Al₄Si (I4/mmm, No. 139)
functional: vdW-DF-cx
mass density: 2.84 g/cm3
electronic density of states at the Fermi level N(E_F): 0.379 per eV per atom

Hf₂MgN₃ (P6₃/mmc, No. 194)
functional: DFT (r2SCAN)
mass density: 10.20 g/cm3
E_compound − E_competing phases: 167 meV per atom
energy of cohesion: 6.41 eV per atom
electronic density of states at the Fermi level N(E_F): 0.25 per eV per atom

Au₃GdO₆ (R3̄, No. 148)
functional: DFT (r2SCAN)
mass density: 10.69 g/cm3
E_compound − E_competing phases: 83 meV per atom
energy of cohesion: 4.15 eV per atom

AlCu₂Sr (P6₃/mmc, No. 194)
functional: DFT (PBEsol)
mass density: 4.86 g/cm3
E_compound − E_competing phases: -2 meV per atom
electronic density of states at the Fermi level N(E_F): 0.45 per eV per atom

Al₂Br₆CsF (Pa3̄, No. 205)
functional: DFT (r2SCAN)
mass density: 3.11 g/cm3
energy of cohesion: 3.49 eV per atom

Sr3Ca2ZrIr (P4/nmm)
functional: DFT (r2SCAN)
mass density: 3.65 g/cm3
E_compound − E_competing phases: 12 meV per atom
energy of cohesion: 3.46 eV per atom
electronic density of states at the Fermi level N(E_F): 0.77 per eV per atom

Ge₂Li₃Pt (I4₁/amd, No. 141)
functional: DFT (PBEsol)
mass density: 7.18 g/cm3
E_compound − E_competing phases: -42 meV per atom
electronic density of states at the Fermi level N(E_F): 0.25 per eV per atom

normal spinel Ga₂MgO₄
functional: DFT (r2SCAN)
mass density: 5.22 g/cm3
E_compound − E_competing phases: 20 meV per atom
energy of cohesion: 5.05 eV per atom
measured: density 5.298 g/cm³ (spinel, X-ray density)

CrLiO₂ (Fd3̄m, No. 227)
functional: r²SCAN+U
mass density: 4.34 g/cm3
E_compound − E_competing phases: -138 meV per atom

CaIr₂P₂ (P3₂21, No. 154)
functional: DFT (r2SCAN)
mass density: 9.06 g/cm3
E_compound − E_competing phases: -28 meV per atom
energy of cohesion: 5.65 eV per atom

CaZr2Ge2O6(BO3)2 (R-3)
functional: DFT (r2SCAN)
mass density: 4.65 g/cm3
E_compound − E_competing phases: 21 meV per atom
energy of cohesion: 6.39 eV per atom

B₆Mg₂Ti (Pbam, No. 55)
functional: DFT (r2SCAN)
mass density: 3.08 g/cm3
E_compound − E_competing phases: 199 meV per atom
energy of cohesion: 5.32 eV per atom
electronic density of states at the Fermi level N(E_F): 0.25 per eV per atom

B₄PrRe₄ (P4₂/n, No. 86)
functional: DFT (r2SCAN)
mass density: 13.09 g/cm3
E_compound − E_competing phases: 26 meV per atom
electronic density of states at the Fermi level N(E_F): 0.47 per eV per atom

Co₂SnTeTi₂ (I4̄2d, No. 122)
functional: r²SCAN+rVV10
mass density: 7.66 g/cm3
E_compound − E_competing phases: -20 meV per atom
energy of cohesion: 4.86 eV per atom

CrCuS₂ (P6₃mc, No. 186)
functional: r²SCAN+rVV10
mass density: 4.62 g/cm3
E_compound − E_competing phases: 39 meV per atom
energy of cohesion: 4.26 eV per atom

CGa₂Mo₂ (P6₃/mmc, No. 194)
functional: DFT (r2SCAN)
mass density: 7.89 g/cm3
E_compound − E_competing phases: 22 meV per atom
energy of cohesion: 5.06 eV per atom
electronic density of states at the Fermi level N(E_F): 0.35 per eV per atom